formula; space group; method; remark; highest phonon wavenumber at q = 0 (without LO–TO splitting) [cm^-1]
Mn2FeMoO6; R3, rhombohedral; r2SCAN; "doubtful; without LO-TO splitting"; 562